| formula | symmetry | functional | result |
|---|---|---|---|
| TaCo | P2₁/m | PET-OMat-S (machine-learned potential) | bulk modulus 222 GPa |
| CoPt₂Ni | P4/mmm | PBEsol | magnetic moment 0.80 μB/atom |
| Ca₂CeAgS₄ | P2/m | MACE-MPA-0 (machine-learned potential) | lowest optical phonon at the zone centre (negative if imaginary) 19.98 cm⁻¹ |
| LiMgCoPb | F-43m | PBEsol+DMFT | largest lasting moment of a d shell in the paramagnet 0.373 μB; largest instantaneous moment of a d shell 1.363 μB; mass enhancement of the quasiparticles 1.595 |